DFT results

Task: estimate the r2SCAN result for 24R-SiC (R3m) (remark: signs depend on the cell's orientation).
Answer: second harmonic generation (SHG) coefficient d33 11.1 pm/V, second harmonic generation (SHG) coefficient d31 -5.64 pm/V and second harmonic generation (SHG) coefficient d22 -1.97 pm/V

Task: estimate the r2SCAN result for defect chalcopyrite Al2CdTe4 (remark: signs depend on the cell's orientation).
Answer: second harmonic generation (SHG) coefficient d14 41.3 pm/V and second harmonic generation (SHG) coefficient d31 -9.28 pm/V